DFT results

Within DFT (r2SCAN), Ti4GeC2Bi (P-6m2) is found to have an a-axis lattice constant of 3.188 angstrom, a length of lattice vector c of 13.29 angstrom, a mass density of 7.052 g/cc, an average nearest-neighbor distance ⟨d_NN⟩ of 2.326 angstrom and a closest atom–atom distance of 2.128 angstrom.
Within DFT-PBEsol, Si substituting for Sb in Al3PAsSb (P3m1) (under +2.4% of biaxial strain in the (0001) plane (on the ordered crystal's own axes), 1 in 4) is found to have an a-axis lattice constant of 4.175 angstrom, a length of lattice vector c of 9.852 angstrom, an average nearest-neighbor distance at the 4-coordinate dopant site of 2.454 angstrom and a relative change in volume per atom of -0.462 %.